Computed values

With harmonic transition-state theory on r2SCAN+rVV10//rev-vdW-DF2, we obtain for the reaction Ti(CH3)CpCl2* + H* → TiCpCl2* + CH4* on Al-terminated Al3Ti(110) (remark: the same calculation in rev-vdW-DF2 missed its lab check on barriers; may include the slab's own magnetism; the barrier may be far too high, as the path may not begin at the reactant's lowest pose) a log10 of the reverse rate constant in s⁻¹ at 300 °C, per site at unit coverages of -10.0.
With RPBE//rev-vdW-DF2, we obtain for MoCpN adsorbed on Mo/N-terminated β-Mo2N(001) (remark: the same calculation in rev-vdW-DF2 missed its lab check) a formation energy w.r.t. Mo(s) + CH$_{4}$(g) + NH$_{3}$(g) + H$_{2}$(g) of 6.43 eV.
With PBE0-D3(BJ), we obtain for the gas-phase reaction Zr(NMe2)3(StBu) → Zr(NMe2)3 + StBu (remark: not checked against measurements) a bond dissociation enthalpy, ΔH_298 of 371.4 kJ/mol and a ΔS of reaction at T = 298 K and p = 1 bar of 185 J/(mol K).
Calculations on the point defect H$_{\mathrm{i}}$ in cubic magnesium monoxide [No. 225] (defect charge -1, concentration 1e20 cm⁻³, carrier-phonon scattering not included) with HSE06 (partly with r2SCAN force constants) + T-matrix and Boltzmann transport (remark: the same calculation in r2SCAN missed its lab check on dopants that give free carriers; the defect's scattering is probably a little low) yield a thermal conductivity (lattice part, 200 K) of 59.0 W/(m·K), a thermal conductivity (lattice part, 400 K) of 31.8 W/(m·K) and a thermal conductivity (lattice part, 600 K) of 21.1 W/(m·K).